Computed values

compound  system  method  result
gaseous CoCl2Br⁻  quartet, anion of: bromodichlorocobalt  ωB97X-D3(BJ)  Co–Cl interatomic distance (central atom to ligand) 2.216 Å; Co–Br interatomic distance 2.365 Å; angle between the Co–Br and Co–Cl bonds 120 degrees; θ_Cl-Co-Cl 120 degrees
gaseous CoCl⁻  quartet, anion of: cobalt monochloride  ωB97X-D3(BJ)  Co–Cl interatomic distance 2.246 Å
gaseous CoCl(tmeda)  name: chloro(tetramethylethylenediamine)cobalt  ωB97X-D3(BJ)  Co–Cl interatomic distance 2.166 Å; minimum Co–N distance between central atom and ligand 2.106 Å; largest Co–N separation between centre and ligand 2.192 Å; smallest Cl–Co–N bond angle 112 degrees; widest Cl–Co–N angle 163 degrees; θ_N-Co-N 83 degrees
gaseous CoCl(CO)2  name: dicarbonylchlorocobalt  ωB97X-D3(BJ)  Co–Cl interatomic distance 2.147 Å; Co–C interatomic distance (central atom to ligand) 1.895 Å; θ_C-Co-C 101 degrees; smallest C–Co–Cl bond angle 129 degrees; widest C–Co–Cl angle 130 degrees
gaseous CoCl2(OMe2)  -  PBE0-D3(BJ)  d(Co-Cl), centre to ligand 2.151 Å; d(Co-O), centre to ligand 2.037 Å; IAO charge on the central Co 1.22 e; q_Bader(Co), central atom 1.22 e
transition state of the gas-phase ligand exchange Co(tmeda)Cl2 + Si2H6 → CoH(tmeda)Cl + SiH3SiH2Cl  quartet path; tmeda: tetramethylethylenediamine  ωB97X-D3(BJ)  r_Co–Cl (breaking bond) 2.46 Å; Mayer bond order (MBO) of the Co–Cl bond being broken 0.40; r_Si–H (breaking bond) 1.69 Å; Mayer bond order (MBO) of the Si–H bond being broken 0.47; Co···H separation in the nascent bond 1.72 Å; Mayer bond order (MBO) of the Co–H bond being formed 0.41
gaseous CoCl2  -  PBE0-D3(BJ)  d(Co-Cl), centre to ligand 2.078 Å; IAO charge on the central Co 1.14 e; q_Bader(Co), central atom 1.13 e
gaseous CoClBr2  name: dibromochlorocobalt  ωB97X-D3(BJ)  Co–Cl interatomic distance 2.084 Å; Co–Br interatomic distance (central atom to ligand) 2.222 Å; θ_Br-Co-Br 119 degrees; angle between the Co–Br and Co–Cl bonds 121 degrees
gaseous CoCl2(PH3)  name: dichloro(phosphine)cobalt  ωB97X-D3(BJ)  Co–Cl interatomic distance (central atom to ligand) 2.147 Å; Co–P interatomic distance 2.403 Å; θ_Cl-Co-Cl 155 degrees; smallest Cl–Co–P bond angle 99 degrees; widest Cl–Co–P angle 106 degrees
gaseous CoCl2(NH2)⁻  quartet, anion of: amidodichlorocobalt  ωB97X-D3(BJ)  Co–Cl interatomic distance (central atom to ligand) 2.264 Å; Co–N interatomic distance 1.863 Å; θ_Cl-Co-Cl 123 degrees; angle between the Co–Cl and Co–N bonds 118 degrees
gaseous CoCl2(OH2)⁺  quintet, cation of: aquadichlorocobalt  ωB97X-D3(BJ)  Co–Cl interatomic distance (central atom to ligand) 2.036 Å; Co–O interatomic distance 1.977 Å; θ_Cl-Co-Cl 129 degrees; smallest Cl–Co–O bond angle 115 degrees; widest Cl–Co–O angle 116 degrees
the product complex of the gas-phase ligand exchange Co(tmeda)Cl2 + AlH3 → CoH(tmeda)Cl + AlH2Cl  quartet; tmeda: tetramethylethylenediamine  ωB97X-D3(BJ)  Co–Cl separation for the bond that undergoes scission in the reaction 3.93 Å; Mayer bond order of the Co–Cl bond broken in the reaction 0.00; Al–H separation for the bond that undergoes scission in the reaction 1.70 Å; Mayer bond order of the Al–H bond broken in the reaction 0.55; cobalt–hydrogen distance for the bond that the reaction forms 1.75 Å; Co-H MBO (bond formed on reaction) 0.41